Calculated properties

GeNb₂Se₆ [C2/m, No. 12] / r2SCAN+rVV10 / interband contribution to ε2 at 3 eV: 9.8 / interband contribution to ε2 at 5 eV: 14
AlIr₅Sc₄ [P4/mmm, No. 123] / r2SCAN meta-GGA / interband contribution to ε2 at 0.5 eV: 84 / interband contribution to ε2 at 0.75 eV: 70 / interband contribution to ε2 at 1 eV: 70 / interband contribution to ε2 at 1.25 eV: 38 / interband contribution to ε2 at 1.5 eV: 23 / interband contribution to ε2 at 2 eV: 16
Sn₂In₈Mg [C2/m, No. 12] / r2SCAN meta-GGA / interband contribution to ε2 at 0.5 eV: 145 / interband contribution to ε2 at 0.75 eV: 90 / interband contribution to ε2 at 1 eV: 71 / interband contribution to ε2 at 1.25 eV: 60 / interband contribution to ε2 at 1.5 eV: 45 / interband contribution to ε2 at 2 eV: 26
AgPd₂ [C2/m, No. 12] / r2SCAN meta-GGA / interband contribution to ε2 at 0.5 eV: 72 / interband contribution to ε2 at 0.75 eV: 46 / interband contribution to ε2 at 1 eV: 34 / interband contribution to ε2 at 1.25 eV: 27 / interband contribution to ε2 at 1.5 eV: 22 / interband contribution to ε2 at 2 eV: 18
LiMgPtSn [F-43m] / r2SCAN meta-GGA / interband contribution to ε2 at 3 eV: 13 / interband contribution to ε2 at 5 eV: 7.1
Sc₆C₂S [P-31m, No. 162] / r2SCAN meta-GGA / interband contribution to ε2 at 3 eV: 7.4 / interband contribution to ε2 at 5 eV: 5.7
SnInAg₅ [P4/mmm, No. 123] / r2SCAN meta-GGA / interband contribution to ε2 at 3 eV: 6.7 / interband contribution to ε2 at 5 eV: 4.0
Sc2ZnAl9 [P4/mmm] / r2SCAN meta-GGA / interband contribution to ε2 at 0.5 eV: 116 / interband contribution to ε2 at 0.75 eV: 71 / interband contribution to ε2 at 1 eV: 46 / interband contribution to ε2 at 1.25 eV: 39 / interband contribution to ε2 at 1.5 eV: 45 / interband contribution to ε2 at 2 eV: 36
Al₄IrLa [Cmcm, No. 63] / r2SCAN meta-GGA / interband contribution to ε2 at 3 eV: 14 / interband contribution to ε2 at 5 eV: 8.0
RhMgSr [P-62m, No. 189] / r2SCAN meta-GGA / interband contribution to ε2 at 3 eV: 11 / interband contribution to ε2 at 5 eV: 3.3
Ta2V3Al [R-3m] / r2SCAN meta-GGA / interband contribution to ε2 at 3 eV: 18 / interband contribution to ε2 at 5 eV: 12
ordered In₀.₂Ga₀.₄Al₀.₄ [P4/mbm, No. 127] / r2SCAN meta-GGA / interband contribution to ε2 at 0.5 eV: 191 / interband contribution to ε2 at 0.75 eV: 102 / interband contribution to ε2 at 1 eV: 67 / interband contribution to ε2 at 1.25 eV: 104 / interband contribution to ε2 at 1.5 eV: 53 / interband contribution to ε2 at 2 eV: 18
Pt₄B [R-3m, No. 166] / r2SCAN meta-GGA / interband contribution to ε2 at 3 eV: 13 / interband contribution to ε2 at 5 eV: 7.1
Zr₂CBi [R-3m, No. 166] / r2SCAN meta-GGA / interband contribution to ε2 at 0.5 eV: 45 / interband contribution to ε2 at 0.75 eV: 33 / interband contribution to ε2 at 1 eV: 32 / interband contribution to ε2 at 1.25 eV: 21 / interband contribution to ε2 at 1.5 eV: 15 / interband contribution to ε2 at 2 eV: 17
GaNb₅Ge₂ [I4/mcm, No. 140] / r2SCAN meta-GGA / interband contribution to ε2 at 3 eV: 17 / interband contribution to ε2 at 5 eV: 11
Ga₄Ag₆Mg [P-6m2, No. 187] / r2SCAN meta-GGA / interband contribution to ε2 at 0.5 eV: 102 / interband contribution to ε2 at 0.75 eV: 69 / interband contribution to ε2 at 1 eV: 31 / interband contribution to ε2 at 1.25 eV: 19 / interband contribution to ε2 at 1.5 eV: 20 / interband contribution to ε2 at 2 eV: 12
Zn₂Au₂AgBa [P-3m1, No. 164] / r2SCAN meta-GGA / interband contribution to ε2 at 3 eV: 7.7 / interband contribution to ε2 at 5 eV: 4.4
Ga₂Rh₄FeCr [P4/mmm, No. 123] / r2SCAN meta-GGA / interband contribution to ε2 at 3 eV: 20 / interband contribution to ε2 at 5 eV: 7.9
ordered YZn₂Ga₁.₅Al₀.₅ [P-4m2, No. 115] / r2SCAN meta-GGA / interband contribution to ε2 at 0.5 eV: 29 / interband contribution to ε2 at 0.75 eV: 20 / interband contribution to ε2 at 1 eV: 25 / interband contribution to ε2 at 1.25 eV: 28 / interband contribution to ε2 at 1.5 eV: 31 / interband contribution to ε2 at 2 eV: 24
NH4AgBr3 [P-4m2] / r2SCAN meta-GGA / interband contribution to ε2 at 3 eV: 0.05 / interband contribution to ε2 at 5 eV: 1.3
Al₅CuMo₂ [P4/mmm, No. 123] / r2SCAN meta-GGA / interband contribution to ε2 at 0.5 eV: 1.9 / interband contribution to ε2 at 0.75 eV: 4.6 / interband contribution to ε2 at 1 eV: 11 / interband contribution to ε2 at 1.25 eV: 14 / interband contribution to ε2 at 1.5 eV: 15 / interband contribution to ε2 at 2 eV: 19
In₄Pd₁₅Mg [P4/mmm, No. 123] / r2SCAN meta-GGA / interband contribution to ε2 at 3 eV: 9.7 / interband contribution to ε2 at 5 eV: 5.0
La6Si2AsI3 [C2/m] / r2SCAN+rVV10 / interband contribution to ε2 at 0.5 eV: 16 / interband contribution to ε2 at 0.75 eV: 5.7 / interband contribution to ε2 at 1 eV: 7.3 / interband contribution to ε2 at 1.25 eV: 9.9 / interband contribution to ε2 at 1.5 eV: 5.2 / interband contribution to ε2 at 2 eV: 4.8
Sr3Pd20Si6 [Fm-3m] / r2SCAN meta-GGA / interband contribution to ε2 at 3 eV: 11 / interband contribution to ε2 at 5 eV: 5.3
InZn₅Hf₆ [Immm, No. 71] / r2SCAN meta-GGA / interband contribution to ε2 at 0.5 eV: 45 / interband contribution to ε2 at 0.75 eV: 48 / interband contribution to ε2 at 1 eV: 41 / interband contribution to ε2 at 1.25 eV: 36 / interband contribution to ε2 at 1.5 eV: 25 / interband contribution to ε2 at 2 eV: 19
Ta₂YB₆ [P6/mmm, No. 191] / r2SCAN meta-GGA / interband contribution to ε2 at 0.5 eV: 55 / interband contribution to ε2 at 0.75 eV: 31 / interband contribution to ε2 at 1 eV: 22 / interband contribution to ε2 at 1.25 eV: 19 / interband contribution to ε2 at 1.5 eV: 15 / interband contribution to ε2 at 2 eV: 15
CuNiBaGe [R3m, No. 160] / r2SCAN meta-GGA / interband contribution to ε2 at 3 eV: 6.4 / interband contribution to ε2 at 5 eV: 5.9
ordered Sr₀.₅Ca₀.₅Au₂In [R-3m, No. 166] / r2SCAN meta-GGA / interband contribution to ε2 at 3 eV: 5.1 / interband contribution to ε2 at 5 eV: 4.8
GaZn₃Hf₄ [Pmmm, No. 47] / r2SCAN meta-GGA / interband contribution to ε2 at 3 eV: 14 / interband contribution to ε2 at 5 eV: 7.7
BiScSr [I4/mmm, No. 139] / r2SCAN+rVV10 / interband contribution to ε2 at 0.5 eV: 9.7 / interband contribution to ε2 at 0.75 eV: 8.8 / interband contribution to ε2 at 1 eV: 8.5 / interband contribution to ε2 at 1.25 eV: 8.6 / interband contribution to ε2 at 1.5 eV: 7.3 / interband contribution to ε2 at 2 eV: 5.0
NbTa₁₄Ti [Cmmm, No. 65] / r2SCAN meta-GGA / interband contribution to ε2 at 3 eV: 15 / interband contribution to ε2 at 5 eV: 16
CaAg3Al2 [P6/mmm] / r2SCAN meta-GGA / interband contribution to ε2 at 0.5 eV: 65 / interband contribution to ε2 at 0.75 eV: 48 / interband contribution to ε2 at 1 eV: 39 / interband contribution to ε2 at 1.25 eV: 16 / interband contribution to ε2 at 1.5 eV: 9.7 / interband contribution to ε2 at 2 eV: 13